BiSbTe3 in R3m, rhombohedral, free-standing 2D crystal, 3-layer-thick film; hybrid DFT (HSE06) (remark: doubtful); ionisation energy 5.0 eV
BSb (boron antimonide), germanium-for-boron substitution in a sheet, 1 of 16 replaced; DFT (PBEsol); ionisation energy 4.7 eV
AsSbI6 in R3, sheet, 2 layers; PBE+D3(BJ); ionisation energy 5.9 eV
ordered Sn0.5Si0.5O2 (100) in P-42_1m, tetragonal, film 9.1 angstroms in thickness; HSE06@PBE; ionisation energy 8.8 eV
rhombohedral germanium telluride (11-20), film 6.3 angstroms in thickness; hybrid DFT (HSE06); ionisation energy 5.2 eV
calcium magnesium oxide CaMgO4 in P2_1/c, monoclinic, (001) surface, film 5.2 angstroms in thickness; DFT (LDA); ionisation energy 5.0 eV
trigonal tellurium (0001) in P3_121, trigonal, film 6.0 angstroms in thickness; PBE+SOC; ionisation energy 5.6 eV [experimental value: Te (P3121): ionisation energy 4.9 eV (sum of gap and electron affinity)]
AlBN2 (11-20) in P3m1, trigonal, film 4.3 angstroms in thickness; hybrid DFT (HSE06); ionisation energy 5.7 eV